DFT results

GeS2 (P42/nmc), neutral Ge vacancy, Ge-rich by r²SCAN+rVV10 => energy of formation 2.87 eV
ZnSe, Cl–vacancy defect pair (Cl_{Se}–V_{Se}) by HSE06 => total magnetic moment in charge state +3 0 μB